Computed values

HSE06 run on Chevrel-phase SrMo6Se8 finished: density of electronic states g(E) within roughly 0.4 eV on either side of the Fermi level = 0.309 states/eV per atom
LAK run on Cs2TcCl4I2 (I4/mmm, no. 139) finished: density of electronic states g(E) within roughly 0.4 eV on either side of the Fermi level = 0.882 states/eV per atom
LDA run on SbTe5 (P2/m, no. 10) finished: density of electronic states g(E) within roughly 0.4 eV on either side of the Fermi level = 0.454 states/eV per atom
MS-PBEl run on Ru2CoNiAl4 (P4/mmm, no. 123), manganese incorporated on the ruthenium sublattice (MnRu) (site 1 of 2), 1 in 8 finished: density of electronic states g(E) within roughly 0.4 eV on either side of the Fermi level = 0.278 states/eV per atom, spin polarisation of the electronic states near the Fermi level = -12.77 %, total magnetization of the cell = 2.176 μ_B, maximum site-projected spin moment = 2.347 μ_B
PBEsol run on CeAg2In Heusler compound finished: density of electronic states g(E) within roughly 0.4 eV on either side of the Fermi level = 2.284 states/eV per atom, spin polarisation of the electronic states near the Fermi level = 57.31 %, maximum site-projected spin moment = 0.671 μ_B [experiment: ordered moment = 0.95 μB (L21 Heusler, for Ce, 2 K, neutron diffraction)]
HSE03 run on Sr3Si5 (P31m, no. 157) finished: density of electronic states g(E) within roughly 0.4 eV on either side of the Fermi level = 0.256 states/eV per atom
PBEsol run on inverse spinel NiFe2O4 (Imma, no. 74), chromium incorporated on the nickel sublattice (CrNi), 1 in 4 (remark: doubtful) finished: density of electronic states g(E) within roughly 0.4 eV on either side of the Fermi level = 0.588 states/eV per atom, spin polarisation of the electronic states near the Fermi level = -71.95 %, total magnetization of the cell = 20 μ_B, maximum site-projected spin moment = 3.272 μ_B
r²SCAN run on ScZrN2 (R-3m, no. 166), oxygen incorporated on the nitrogen sublattice (ON), 1 in 14 finished: density of electronic states g(E) within roughly 0.4 eV on either side of the Fermi level = 0.239 states/eV per atom
HSE06 run on BaRh6Ge4 (P-6m2, no. 187), neutral germanium monovacancy (VGe) (10-fold site), 33-atom cell finished: density of electronic states g(E) within roughly 0.4 eV on either side of the Fermi level = 0.388 states/eV per atom
PBEsol run on CsNpAgS3 (Cmcm, no. 63), neutral silver monovacancy (VAg), 36-atom cell finished: density of electronic states g(E) within roughly 0.4 eV on either side of the Fermi level = 1.003 states/eV per atom, spin polarisation of the electronic states near the Fermi level = 100 %, total magnetization of the cell = 17 μ_B, maximum site-projected spin moment = 2.919 μ_B
PBEsol run on Ti5Ru8Al3 (P2/m, no. 10) finished: density of electronic states g(E) within roughly 0.4 eV on either side of the Fermi level = 0.461 states/eV per atom
vdW-DF-cx run on CsCl-type CaPd, neutral boron interstitial (B_i), 32-atom cell finished: density of electronic states g(E) within roughly 0.4 eV on either side of the Fermi level = 0.411 states/eV per atom